First-principles data

[r2SCAN+rVV10] clean, fully strained Si₀.₅Ge₀.₅(001)-2×1, lattice-matched in plane to Si (strain −2.0%), reaction SiH4(g) → SiH3* + H* (dissociative adsorption) at the two atoms of one dimer (bare Si and bare Si), 2.36 nm² simulation cell (remark: this method missed its lab check on barriers; one random arrangement of the alloy): energy barrier measured from the adsorbed state = 0.42 eV, transition-state energy relative to the separated reactants = -0.09 eV, backward reaction barrier = 2.09 eV, Ea,overall (largest energy increase from any state to a later one) = 0.42 eV
[r2SCAN+rVV10] α-cristobalite SiO₂(101) with 4.9 Q3 silanols (single Si-OH) per nm², reaction O-SiMe3* + O3 → O-SiMe2(CH2-OOOH)* (oxidant's insertion; following O-H* + SiMe3(NMe2) → O-SiMe3* + HNMe2; the grafted Si is bonded to one O of the surface), 1.63 nm² simulation cell (remark: not checked against measurements; a spin crossing wasn't calculated; one determinant describes ozone poorly): energy barrier measured from the adsorbed state = 0.65 eV, transition-state energy relative to the separated reactants = 0.29 eV, backward reaction barrier = 2.25 eV, Ea,overall (largest energy increase from any state to a later one) = 0.65 eV
[ωB97M-V//r2SCAN+rVV10] Si(100)-(2×1), with one H on each dimer atom, reaction PCl3 → PCl2* + Cl*, 1.18 nm² cell (remark: r2SCAN+rVV10 missed its lab check on barriers): reaction barrier from the adsorbed state = 1.76 eV, transition-state energy relative to the separated reactants = 1.37 eV
[optB88-vdW//r2SCAN+rVV10] bare (100) face of TiN, reaction MoO2Cl2 → MoO2Cl2* (between the inhibitors) at a full inhibitor layer of pivalic acid (bound by tBuCOOH → C5H9O2* + ½ H2; 3.9 per nm²), less one molecule per cell,, 1.78 nm² periodic slab model (remark: not checked against measurements; the adsorbed precursor is ionized, so this holds only at about one per cell; the top may be a constrained point on the way into the layer): reaction barrier from the adsorbed state = 0.46 eV
[r2SCAN+rVV10] a-Si₃N₄ with 4.3 NH₂/nm² and 4.3 NH/nm², reaction N-H* + SiH3(NiPr2) → N-SiH3* + HNiPr2 (SiH3(NiPr2) = (diisopropylamino)silane), 1.16 nm² periodic slab model (remark: this method missed its lab check on barriers; a lower path may exist; its edge-sharing tetrahedra may be unusually reactive; one patch of a glass that a learned potential made; the slab has a lower form): reaction barrier from the adsorbed state = 1.21 eV, transition-state energy relative to the separated reactants = 0.53 eV
[r2SCAN+rVV10] hydroxylated (001) surface of monoclinic HfO₂, bearing 7.6 bridging OH groups per square nanometre, reaction O-H* + ZnEt2 → O-ZnEt* + C2H6 (first ligand exchange), 1.06 nm² simulation cell (remark: this method missed its lab check on barriers): energy barrier measured from the adsorbed state = 0.55 eV, transition-state energy relative to the separated reactants = -0.63 eV, reverse activation energy from the adsorbed products = 1.85 eV, overall barrier height, largest energy difference between any state and a later, higher one, counting desorption = 0.55 eV
[rev-vdW-DF2//r2SCAN+rVV10] clean (110) facet of rutile-structured TiO₂, ligand transfer O* + SO2Cl2 → O-SO2Cl* + Cl*, which hands Cl to a top Ti atom (originally bonded to 5 O), in-plane supercell area: 1.15 nm2 (remark: not checked against measurements; a higher saddle may lie on the way; sensitive to the slab's thickness; the barrier may be largely the molecule's release from another site): energy barrier from the adsorbed state = 1.56 eV, transition-state energy relative to the separated reactants = 0.78 eV, backward reaction barrier = 2.75 eV, Ea,overall (largest rise from any state to a later one) = 1.56 eV
[ωB97M-V//r2SCAN+rVV10] 4H-SiC(0001) with bilayer-height steps and H termination away from the reaction site, reaction BH2* → BH* + H* (decomposition of an adsorbed fragment; the group's H moves to a surface C atom that is two bonds from its site) at two neighbouring atoms of a step's edge (C-BH2 and bare C), 2.62 nm² simulation cell (remark: r2SCAN+rVV10 missed its lab check on barriers): forward reaction barrier, Ea,fwd = 1.17 eV